We ran r2SCAN + SOC on CB electrons in Ag2InF5 (space group Cmcm, #63) and found that its 900 K Seebeck coefficient when doped to 1e+18 carriers per cubic centimeter is -555 μV/K, its 900 K Seebeck coefficient when doped to 1e+19 carriers per cubic centimeter is -358 μV/K and its 900 K Seebeck coefficient when doped to 1e+20 carriers per cubic centimeter is -173 μV/K. We ran r²SCAN on Na2AgP2O7 (space group C2/c, #15) (at 300 K) and found that its 50% thermal conductivity accumulation frequency at 100 nm grain size is 50 cm⁻¹ and its 90% thermal conductivity accumulation frequency at 100 nm grain size is 198 cm⁻¹. We ran r²SCAN on high-pressure δ-V2O5 (at 600 K) and found that its lattice contribution to the thermal conductivity parallel to a is 5.2 W m-1 K-1, its lattice thermal conductivity along the b axis is 3.5 W m-1 K-1 and its lattice thermal conductivity κl in the c direction is 3.4 W m-1 K-1. When ZnSe2O5 (space group Pbcn, #60) (at 300 K) is calculated with r²SCAN, the frequency at 50% cumulative lattice thermal conductivity is 47 cm⁻¹ and the frequency at 90% cumulative lattice thermal conductivity is 163 cm⁻¹. When InSnTe (space group R-3m, #166) is calculated with r2SCAN+rVV10 (remark: Its ground state's k-mesh showed a far wider gap than its calculated bands have, so these runs had an insulator's smearing and k-points, and their numbers may be far off), the mean on-site force constant Φii of In is 101 N/m, the mean on-site force constant Φii of Sn is 153 N/m and the mean on-site force constant Φii of Te is 83 N/m. When EuAl2Se4 (space group Cccm, #66) (at 300 K) is calculated with r2SCAN+rVV10, the frequency at 50% cumulative lattice thermal conductivity is 44 cm⁻¹ and the frequency at 90% cumulative lattice thermal conductivity is 159 cm⁻¹. When MnH10C8O12 (space group P-1, #2) is calculated with r2SCAN+U+rVV10 (remark: has imaginary modes; without LO-TO splitting), the highest Γ-point phonon frequency is 3500 cm⁻¹. We ran r²SCAN on RbPO2F2 (space group Pnma, #62) and found that its specific heat at constant volume at 298 K is 0.588 J/g·K. We ran r2SCAN and HSE06 on Ba3Ho2Cu2PtO10 (space group C2/m, #12) and found that its electronic dielectric constant is 4.35, its lattice contribution to the permittivity ε_latt is 10.3, its RI is 2.09, its birefringence magnitude is 0.158, its R (below Eg) is 0.124 and its electronic polarizability is 32.3 Å³ per formula unit. When LiZnPSe4 (space group I-4, #82) (at 600 K) is calculated with r2SCAN+rVV10, the median MFP of heat-carrying phonons is 15 nm, the median group velocity of heat-carrying phonons is 1.8 km s⁻¹ and the median phonon scattering time for heat-carrying modes is 8.0 ps. We ran r2SCAN+rVV10 on BaGeP2 (space group I-42d, #122) (at 600 K) and found that its frequency at 50% cumulative lattice thermal conductivity is 40 cm⁻¹ and its frequency at 90% cumulative lattice thermal conductivity is 124 cm⁻¹. When huntite-type TbAl3(BO3)4 is calculated with r²SCAN, the enthalpy of formation is -3.09 eV per atom.